Simulation summary

Crystal	Functional	Reaction enthalpy at 298 K [eV]
net reaction MoO<sub>2</sub>F<sub>2</sub>(gas) + 3 CH<sub>3</sub>CH(CH<sub>3</sub>)OH(gas) → Mo(solid) + 3 CH<sub>3</sub>C(CH<sub>3</sub>)O(gas) + 2 H<sub>2</sub>O(gas) + 2 HF(gas)	CCSD(T) with measured sublimation enthalpies	0.98